At the PBEsol ΔSCF on r²SCAN+rVV10 geometries level, a C atom (in C4H12NOSi; bonded to 3 H and N; one of 2 alike) of the adsorbed product of the step O-SiMe2(NMe2)* + N2O → O-SiMe(NMe2)(OMe)* + N2 (earlier: SiMe2(NMe2)2 binds at O-H and loses NMe2 as HNMe2) on α-cristobalite SiO2(101) with 4.9 single silanols per nm² (coverage 0.61 per nm²) (remark: its lab check passed, but had no case like this; the product may have lower forms) shows a core-level C 1s binding energy (from the vacuum level of the adsorbate-free surface, calibrated to one measured line) of 291.32 eV.